DFT results

Within HSE06+D3, HfSSe in Cm is found to have a mean atomic volume of 24.2 Å³ per atom. Within HSE06, the (10-10) surface of YbNiAl in P-62m (5.7 Å film) is found to have a calculated bandgap of 0.00 eV. the dialuminum triselenide (1 1 0) surface in Imm2 (18.1 Å film) was studied in PET-OMat-S (machine-learned potential), where its γ_surf equals 0.33 J/m². Within r2SCAN, Ag substituting for Ru (site 1 of 2) in Ru2IrCo3 in Amm2 (1 in 12) is found to have a mean density of states in a window of roughly ±0.4 eV centred on EF of 1.127 states/eV per atom, a spin polarization near the Fermi level of -0.14 %, a total spin moment ms of the cell of 35.38 μ_B and a largest on-site spin moment of 1.914 μ_B. Neutral selenium on the silver site (site 2 of 3) in SnAg5Se6 in C2/m (36-atom cell) was studied in r2SCAN, where its average outward relaxation of the first-neighbor shell around the defect equals -0.025 Å and its largest displacement magnitude among host-lattice atoms equals 0.181 Å. A two-dimensional (2D) nanosheet of AlB2N3 in P6_3/mcm (1 layer) was studied in rVV10, where its cleavage energy Ecl equals 0.31 J/m². A neutral missing gallium atom (site 2 of 3) in Ga7P6As in R3 (28-atom cell, from the pure elements) was studied in PBEsol, where its ΔEf equals 4.10 eV. Within r2SCAN, CaAl2S2Se2 in Cccm is found to have an a of 6.096 Å, a b lattice parameter of 10.33 Å and a lattice constant c of 10.56 Å.